Simulation summary

1. B on a lattice site of the Σ5 (310) symmetric tilt boundary with [001] tilt axis in diamond-cubic Si, Si-site substitution at 1.9 Å from the boundary plane, charge 0, 0.94 nm² per solute atom: r2SCAN meta-GGA (remark: not checked against measurements; a carrier is delocalized, so it depends on the cell's size) segregation energy from substitutional solution in bulk silicon (negative when the solute is bound) 0.07 eV